Simulation summary

Formula  Method  Remark  Resistance–area product (RA) [fΩ m²]  Electron reflection coefficient R (mean) [%]  G/A (Landauer) [×10¹⁵ S/m²]
(31-42) twinning boundary in Os (hcp)  LAK + Landauer transport  the same calculation in r2SCAN missed its lab check  1.53  64.8  0.4235